K₂Sb₄S₇ (space group C2/c, #15), neutral missing sulfur atom (v_S)
functional: r2SCAN+rVV10
net moment change per monovacancy (ΔM_vac): 0.00 μ_B